DFT results

r2SCAN-L predicts that Ga2Ni3W [P4/mmm, #123] has a volume of 12 Å³ per atom. DFT-r2SCAN predicts that ordered Ge0.25Si0.75 [Cc, #9] (under uniaxial strain of +3% in the [100] direction, other dimensions fixed) has a mean NN distance of 2.351 Å, a minimum first-shell coordination distance d_min of Si of 2.320 Å and a distance from Si to its farthest first-shell neighbor of 2.474 Å. DFT-HSE06 predicts that Ti3NbNi2 [Fmm2] has a ΔHf of -0.2 eV atom⁻¹. DFT-HSE06 gives ordered Sn0.4Ge0.6S0.4Se0.6 [R3m, #160] a volume of 24 Å³ per atom. DFT-PBEsol predicts that ordered LaIn0.5Al0.5 [P4/mmm, #123] has an elastic stiffness coefficient c13 of 48.25 GPa, an elastic stiffness coefficient c33 of 66.88 GPa, an elastic stiffness coefficient c44 of 45.37 GPa, a Poisson's ratio (Voigt–Reuss–Hill average) of 0.296, a speed of sound (longitudinal, polycrystalline) of 3.771 km s⁻¹ and a shear sound speed (polycrystalline) of 2.029 km s⁻¹. DFT (LDA) gives Heusler FeCo2In [Fm-3m] a ΔHf of 0.1 eV atom⁻¹. DFT-PBEsol gives YLaS2 [R-3m, #166] (remark: without LO-TO splitting) a highest Γ-point phonon frequency of 286 cm-1. DFT-HSE06 predicts that W3Nb2V [P4/mmm, #123] has a compression modulus of 252 GPa. EAM (force field) predicts that CoTa2 [I4/mcm, #140] (-3% biaxial strain parallel to (001), zero out-of-plane strain) has an E_strained − E_unstrained of 37.50 meV per atom and a half-trace of the in-plane stress tensor (compression negative) of -13.50 GPa. rVV10 gives rock-salt ZrN [Fm-3m] an electronic density of states near the Fermi level (within about 0.2 eV) of 0.349 states/eV per atom and an average vF of 9.806 10⁵ m/s. DFT-PBEsol predicts that Ca2SbI [R-3m] has a volume of 33 Å³ per atom. HSE06+D3(BJ) gives ordered TiW0.5Mo0.5SSe3 [Pmm2, #25] (ε_biax = +1% in the (010) plane) an electronic density of states near the Fermi level (within about 0.4 eV) of 0.272 states/eV per atom, an E_strained − E_unstrained of 2.637 meV per atom and a half-trace of the in-plane stress tensor (compression negative) of 2.227 GPa. DFT-PBEsol predicts that ordered GeS0.25Se0.25Te0.5 [R-3m, #166] has a VRH shear modulus G of 46.16 GPa, a Young's modulus (Voigt–Reuss–Hill average) of 110.8 GPa, an elastic stiffness coefficient c11 of 120.2 GPa, an elastic stiffness coefficient c12 of 26.23 GPa, an elastic stiffness coefficient c13 of 41.00 GPa and an elastic stiffness coefficient c33 of 98.34 GPa. DFT-PBEsol gives BaCaZnBi2 [Cmc21] (+1% biaxial strain in the (001) plane) a wavenumber of the lowest-lying optical phonon at the Brillouin zone centre (negative if imaginary) of 39.38 cm-1. vdW-DF2 gives Ga2PtRu [P4/mmm, #123] (remark: doubtful) an average vF of 5.099 10⁵ m/s. AM05 gives ZrMgN2 [I41/amd, #141] a theoretical band-gap energy of 0.5 eV. DFT-r2SCAN predicts that ZnAgMgSr [R3m, #160] has a basal-plane resistivity scaling figure of merit (ρ0λ) of 11.93 10⁻¹⁶ Ω m² and a bulk resistivity × MFP, c direction of 18.14 10⁻¹⁶ Ω m². PET-OMat-S (machine-learned potential) predicts that BeSr2Sb2 [Cmc21, #36] (remark: without LO-TO splitting) has a highest Γ-point phonon frequency of 467 cm-1. B1WC predicts that GeC [P42/mnm, #136] has a theoretical band-gap energy of 3.1 eV. SevenNet-l3i5 (machine-learned potential) gives SnCeO4 [P4/mmm, #123] a wavenumber of the lowest-lying optical phonon at the Brillouin zone centre (negative if imaginary) of -165.8 cm-1. GLLB-SC gives ordered MgS0.5Se0.5 [R-3m, #166] (ε_biax = -3% in the (0001) plane) a theoretical lowest direct band-gap energy E_dir of 4.778 eV. RS-DDH gives SnHf2SSe5 [P3m1, #156] (+2.4% [11-20] uniaxial strain) a theoretical lowest direct band-gap energy E_dir of 1.748 eV. SevenNet-l3i5 (machine-learned potential) gives ordered Sn0.4Si0.6 [Imm2, #44] a volume of 26 Å³ per atom. BLYP gives BaZnGa [Imm2] (on the lattice of SrZnGa) an electronic density of states near the Fermi level (within about 0.2 eV) of 0.636 states/eV per atom.